Simulation summary

| Formula | Space group | Theory | Average volume per atom [Å³/atom] |
|---|---|---|---|
| K2Li2SnSe4 | C2/m | WC | 24 |